r2SCAN predicts that LiNbPtHg (F-43m) has a theoretical density of 12.78 g/cm³, an avg. NN distance rNN of 2.755 Å, a lattice parameter a of 6.362 Å and a mean Hg-site bond distance (CN = 8) of 2.755 Å. r2SCAN gives LaY3GePTe2 (Pm) a theoretical density of 5.652 g/cm³, an avg. NN distance rNN of 2.946 Å, a lattice parameter a of 7.372 Å, a lattice constant b of 4.252 Å, a lattice parameter c of 7.578 Å and a β angle of the conventional unit cell of 109.0 degrees. r2SCAN+rVV10 predicts that WO2Cl2 (Cmcm) has a theoretical density of 4.616 g/cm³, an avg. NN distance rNN of 1.974 Å, a lattice parameter a of 5.420 Å, a lattice constant b of 5.451 Å, a lattice parameter c of 13.97 Å and a mean first-shell distance ⟨R⟩ for the Cl site of 2.294 Å. In the lab, WO2Cl2 (phase not stated) shows a density of 4.67 g/cm³. HSE06 predicts that ordered Cd0.5Hg0.5PbS0.5Te1.5 (Pm) has a theoretical density of 6.329 g/cm³, an avg. NN distance rNN of 2.764 Å, a lattice parameter a of 6.943 Å, a lattice constant b of 4.586 Å, a lattice parameter c of 9.412 Å and a β angle of the conventional unit cell of 90.77 degrees. HSE06 predicts that Hg2Mg2S3Se (Pmm2) has a theoretical density of 5.170 g/cm³, an avg. NN distance rNN of 2.500 Å, a lattice parameter a of 4.165 Å, a lattice constant b of 4.171 Å, a lattice parameter c of 11.55 Å and a mean Hg-site bond distance (CN = 4) of 2.587 Å. r2SCAN gives Mg2Cd3S5 (I-4m2) a theoretical density of 3.740 g/cm³, an avg. NN distance rNN of 2.488 Å, a lattice parameter a of 4.102 Å, a lattice parameter c of 28.83 Å and a mean S-site bond distance (CN = 4) of 2.508 Å. r2SCAN gives Hf4RhCd (P4/mmm) a theoretical density of 12.76 g/cm³, an avg. NN distance rNN of 2.948 Å, a lattice parameter a of 3.249 Å, a lattice parameter c of 11.46 Å and a mean Cd-site bond distance (CN = 12) of 3.140 Å. r2SCAN predicts that Au5Al (Cmmm) has a theoretical density of 16.44 g/cm³, an avg. NN distance rNN of 2.800 Å, a lattice parameter a of 3.999 Å, a lattice constant b of 12.17 Å, a lattice parameter c of 4.198 Å and a mean Au-site bond distance (CN = 12) of 2.897 Å. r2SCAN gives ZrPt2Ga (P63/mmc) a theoretical density of 13.29 g/cm³, an avg. NN distance rNN of 2.654 Å, a lattice parameter a of 4.288 Å, a lattice parameter c of 8.648 Å and a mean Zr-site bond distance (CN = 8) of 2.864 Å. PBEsol gives NaLi2I3Br6 (C2/m) a theoretical density of 3.854 g/cm³, an avg. NN distance rNN of 2.734 Å, a lattice parameter a of 7.403 Å, a lattice constant b of 12.90 Å, a lattice parameter c of 8.505 Å and a β angle of the conventional unit cell of 107.9 degrees. PBEsol predicts that ordered LaCuAl2.5Ga0.5 (Amm2) has a theoretical density of 5.319 g/cm³, an avg. NN distance rNN of 2.570 Å, a lattice parameter a of 6.009 Å, a lattice constant b of 5.987 Å, a lattice parameter c of 10.58 Å and an average distance between Ga and its 4 nearest neighbours of 2.614 Å. r2SCAN predicts that Ti2VMo2 (R-3m) has a theoretical density of 7.309 g/cm³, an avg. NN distance rNN of 2.650 Å, a lattice parameter a of 4.420 Å, a lattice parameter c of 13.64 Å and a mean V-site bond distance (CN = 14) of 2.892 Å. r2SCAN gives ordered Hf0.5Ti0.5Mo (Fm-3m) a theoretical density of 10.29 g/cm³, an avg. NN distance rNN of 2.799 Å, a lattice parameter a of 6.463 Å and a mean Ti-site bond distance (CN = 8) of 2.799 Å. r2SCAN predicts that Mo2GaC MAX phase (P6_3/mmc) has a theoretical density of 8.582 g/cm³, an avg. NN distance rNN of 2.273 Å, a lattice parameter a of 3.058 Å, a lattice parameter c of 13.08 Å and a minimum distance from Mo to any other atom of 2.114 Å. When Mo2GaC (P63/mmc) is measured, the density is 8.79 g/cm³ (theoretical density from lattice parameters) and a = 3.01, c = 13.18 Å (MAX phase). r2SCAN predicts that Pd3PtNi4Ge2Si2 (I4mm) has a theoretical density of 10.08 g/cm³, an avg. NN distance rNN of 2.340 Å, a lattice parameter a of 5.058 Å, a lattice parameter c of 12.24 Å, an average distance between Pt and its 13 nearest neighbours of 2.832 Å and an average distance between Pd and its 13 nearest neighbours of 2.799 Å. r2SCAN predicts that YHfPt4Zn2 (P-6m2) has a theoretical density of 13.80 g/cm³, an avg. NN distance rNN of 2.665 Å, a lattice parameter a of 4.306 Å, a lattice parameter c of 8.828 Å and a mean Zn-site bond distance (CN = 6) of 2.602 Å. r2SCAN gives ordered AlP0.25As0.25Sb0.5 (Pmm2) a theoretical density of 3.747 g/cm³, an avg. NN distance rNN of 2.522 Å, a lattice parameter a of 4.159 Å, a lattice constant b of 4.160 Å, a lattice parameter c of 11.72 Å and a mean Al-site bond distance (CN = 4) of 2.546 Å. r2SCAN gives CaSiTeO6 (P-6c2) a theoretical density of 4.518 g/cm³, an avg. NN distance rNN of 1.878 Å, a lattice parameter a of 4.909 Å, a lattice parameter c of 10.28 Å and a mean Ca-site bond distance (CN = 6) of 2.397 Å. r2SCAN predicts that Ta6AlSn (Pm-3) has a theoretical density of 14.21 g/cm³, an avg. NN distance rNN of 2.669 Å, a lattice parameter a of 5.240 Å and a mean Sn-site bond distance (CN = 12) of 2.938 Å. PBEsol gives Fe4GaAlSn2 (Pmmm) a theoretical density of 8.857 g/cm³, an avg. NN distance rNN of 2.555 Å, a lattice parameter a of 2.998 Å, a lattice constant b of 4.176 Å, a lattice parameter c of 8.348 Å and a mean Fe-site bond distance (CN = 8) of 2.570 Å. r2SCAN gives CrPdFe2Ni2 (Imm2) (remark: not the ground state; doubtful: two programs disagree under PBEsol) a theoretical density of 8.382 g/cm³, an avg. NN distance rNN of 2.467 Å, a lattice parameter a of 4.828 Å, a lattice constant b of 4.853 Å and an average distance between Fe and its 6 nearest neighbours of 2.384 Å. r2SCAN+rVV10 predicts that HfTi4Se10 (P-3m1) has a theoretical density of 5.659 g/cm³, an avg. NN distance rNN of 2.575 Å, a lattice parameter a of 3.589 Å, a lattice parameter c of 30.50 Å and a mean Ti-site bond distance (CN = 6) of 2.561 Å. r2SCAN predicts that LaLuH4 (P4/mmm) (1 + 1 superlattice) has a theoretical density of 6.982 g/cm³, an avg. NN distance rNN of 2.237 Å, a lattice parameter a of 3.705 Å, a lattice parameter c of 5.510 Å, an average distance between La and its 8 nearest neighbours of 2.428 Å and an average distance between Lu and its 8 nearest neighbours of 2.199 Å. r2SCAN predicts that Nb8Sn (Fmmm) has a theoretical density of 8.649 g/cm³, an avg. NN distance rNN of 2.838 Å, a lattice parameter a of 4.689 Å, a lattice constant b of 9.916 Å, a lattice parameter c of 14.24 Å and a mean Sn-site bond distance (CN = 14) of 3.071 Å. r2SCAN gives In4SbPBi2 (I-4) a theoretical density of 6.276 g/cm³, an avg. NN distance rNN of 2.704 Å, a lattice parameter a of 6.499 Å, a lattice parameter c of 12.90 Å, an average distance between Sb and its 4 nearest neighbours of 2.831 Å and an average distance between P and its 4 nearest neighbours of 2.595 Å. r2SCAN gives ordered Zn0.75Hg0.25Se0.5S0.25Te0.25 (Pm) a theoretical density of 5.960 g/cm³, an avg. NN distance rNN of 2.452 Å, a lattice parameter a of 6.815 Å, a lattice constant b of 4.115 Å, a lattice parameter c of 7.099 Å and a β angle of the conventional unit cell of 90.39 degrees. r2SCAN gives Ru2CuAl9 (P-3m1) a theoretical density of 4.936 g/cm³, an avg. NN distance rNN of 2.667 Å, a lattice parameter a of 5.405 Å, a lattice parameter c of 6.762 Å and a mean Ru-site bond distance (CN = 12) of 2.715 Å. r2SCAN+rVV10 gives Mg2HgI4 (R-3m) a theoretical density of 5.148 g/cm³, an avg. NN distance rNN of 3.061 Å, a lattice parameter a of 4.128 Å, a lattice parameter c of 49.61 Å and a mean Mg-site bond distance (CN = 6) of 2.915 Å. r2SCAN predicts that Hf2Ti2N3 (I4/mmm) has a theoretical density of 9.664 g/cm³, an avg. NN distance rNN of 2.138 Å, a lattice parameter a of 4.428 Å, a lattice parameter c of 8.670 Å and a mean Ti-site bond distance (CN = 4) of 2.191 Å. r2SCAN predicts that MgInAlSe3S (P1) has a theoretical density of 3.875 g/cm³, an avg. NN distance rNN of 2.380 Å, a lattice parameter a of 5.859 Å, a lattice constant b of 5.900 Å, a lattice parameter c of 6.785 Å and an average distance between Se and its 3 nearest neighbours of 2.525 Å. r2SCAN predicts that Tl4SbPBi2 (I-4) has a theoretical density of 7.901 g/cm³, an avg. NN distance rNN of 2.767 Å, a lattice parameter a of 6.651 Å, a lattice parameter c of 13.19 Å and a mean Tl-site bond distance (CN = 4) of 2.878 Å. r2SCAN predicts that ordered Ti0.75Zr0.25C (P-6m2) has a theoretical density of 5.428 g/cm³, an avg. NN distance rNN of 2.180 Å, a lattice parameter a of 3.212 Å, a lattice parameter c of 9.687 Å and a mean Ti-site bond distance (CN = 6) of 2.177 Å.